{"compound": "orthorhombic Rh3Te2", "space_group": "Ibam, No. 72", "method": "r²SCAN", "electronic DOS at the Fermi energy [per eV per atom]": 0.67}